zinc-blende ZnS (F-43m), arsenic at the zinc position; DD-RSH-CAM; donor level (0/1+) above E_v 2.43 eV; donor level (0/1+) below E_c 1.66 eV; acceptor level (1-/0) above E_v 3.15 eV; acceptor level (1-/0) below E_c 0.94 eV
ferroelectric lithium metatantalate (R3c), iron interstitial defect; r2SCAN with HSE06 band edges (remark: a lower state may be missing; less sure for a partly filled d or f shell; an unsure finite-size correction; the host's gap is unsure; the guest may have taken a host atom's site); transition level (3+/5+) above E_v 1.31 eV; transition level (3+/5+) below E_c 4.13 eV
monoclinic hafnium dioxide, complex of tin at the hafnium position and lanthanum at the hafnium position, ground-state structure at each charge state q; r²SCAN (remark: not checked against measurements); acceptor level (1-/0) above E_v 0.40 eV; pressure coefficient of the (0/-1) transition level relative to the valence band maximum 7 meV/GPa; pressure coefficient of E_C − ε(0/-1) -2 meV/GPa
zinc-blende Si₀.₅Ge₀.₅, iridium at the silicon position, ordered compound, not a random alloy, M_tot(q = +1) = 0 μB, M_tot(q = 0) = 1 μB; HSE; donor level (0/1+) above E_v 0.52 eV; donor level (0/1+) below E_c 0.57 eV